cobalt in Fm$\bar{3}$m, cubic, kink in a ledge lying along [011] on the (100) surface plane, calculated on vicinal (11 $\bar{2}$ 1) with 9.0 Å wide terraces and a kink–kink distance of 7.3 Å, no reconstruction / DFT-PBEsol (remark: the same calculation in r2SCAN+rVV10 missed its lab check) / kink energy 202 meV / average thermal kink spacing estimated at 25 °C for non-interacting kinks 320 nm / average thermal kink spacing estimated at 200 °C for non-interacting kinks 18 nm / average thermal kink spacing estimated at 400 °C for non-interacting kinks 4.2 nm
tungsten in Im$\bar{3}$m, cubic, kink in a ledge lying along [$\bar{1}$11] on the (211) surface plane, unreconstructed, from vicinal (15 5 8) and (15 7 10) slabs (kink spacing 8.2 Å, terrace widths 10.7 and 11.7 Å), averaged over the two kink types / LDA on rescaled PBEsol geometries (remark: the same calculation in r2SCAN+rVV10 missed its lab check; not converged with the slab's thickness or the k-mesh) / kink energy 420 meV / average thermal kink spacing estimated at 25 °C for non-interacting kinks 1.7e+06 nm / average thermal kink spacing estimated at 200 °C for non-interacting kinks 4000 nm / average thermal kink spacing estimated at 400 °C for non-interacting kinks 190 nm